First-principles data

Crystal & Space group & System & Method & Remark & Total magnetic moment per atom [μB/atom] \\
\hline
Ni$_5$Pt$_4$Mn & No. 83 & (110)-oriented surface, slab thickness = 8.4 Å & DFT-PBEsol & - & 0.8 \\
trimanganese silicide & No. 59 & (001)-oriented surface, slab thickness = 4.2 Å & DFT-HSE06 & doubtful: the cells may differ in a second way, such as a distortion that only some of them made, so their differences needn't come from the stated change & 2.7 \\
cobalt metal & - & (0001) thin film, ca. 10 Å thick, outermost cobalt exchanged for iron & MS1 & - & 2.1 \\
Cu$_4$Ni$_4$Pd & No. 139 & - & HSEsol & - & 0.3 \\
Fe$_8$Si & No. 139 & (101)-oriented surface, slab thickness = 9.3 Å & HISS & - & 2.6 \\
FeCo3Ge & Cmcm & (001) surface, 7.9 Å film & HSE03 & - & 1.6 \\
CrKCs$_2$Br$_6$ & No. 225 & - & r²SCAN+rVV10 & - & 0.3 \\
ordered CoTeCl$_{0.5}$Br$_{0.5}$ & No. 25 & - & PBEsol+SOC & - & 0.0 \\
CdMn$_4$Ta & No. 216 & - & vdW-DF-cx & - & 0.4 \\
V$_2$Se$_3$ & No. 8 & (010)-oriented surface, slab thickness = 20.6 Å & DFT-PBEsol & - & 0.1 \\
InFeSc$_2$ & No. 123 & (110)-oriented surface, slab thickness = 6.7 Å & DFT (LDA) & - & 0.3 \\
MnFe5Ni4 & P4mm & (110) surface, 3.4 Å film & DFT-PBEsol & - & 2.1 \\
VIr2Te6 & C2/m & - & DFT-HSE06 & - & 0.3 \\
Cu$_3$Ni$_2$Co$_2$ & No. 166 & - & DFT-r2SCAN & - & 0.7 \\
GdSbO4 & P2/c & - & DFT-PBEsol & - & 1.2 \\
FeIr2Rh & I4/mmm & (100) surface, 7.6 Å film & TM & - & 0.9 \\